tantalum pentoxide (space group Pbam), neutral O vacancy (V(O)) (site 2 of 3), 28-site supercell, μ_O at the O-rich limit by SevenNet-l3i5 (machine-learned potential) -> ΔEf 5.9 eV
NiPtSi2Ti2 (space group Pmn21), neutral Pt vacancy (V(Pt)), 24-atom cell, chemical potentials of the pure elements by PBEsol -> ΔEf 3.0 eV